{"compound": "Pd4Zr3Sb4", "space_group": "P1", "system": "neutral Sb vacancy (VSb) (site 3 of 4), 33 atoms per supercell", "method": "hybrid DFT (HSE06)", "density of states N(E) averaged over approximately E_F ± 0.4 eV [states/eV per atom]": 0.267}
{"compound": "TiNb3C2N2", "space_group": "I4/mmm", "system": "Mo substituting for Nb (next to 2 C and 4 N), 1 in 12", "method": "HISS", "remark": "doubtful: the cell isn't fully relaxed", "density of states N(E) averaged over approximately E_F ± 0.4 eV [states/eV per atom]": 0.252}